{"compound": "Cd4AsPCl2", "space_group": "Pm", "system": "Pm ordering, 62% unlike pairs", "method": "PET-OMat-S+D3(BJ) (machine-learned potential)", "atomic volume [Å^3/atom]": 26.5}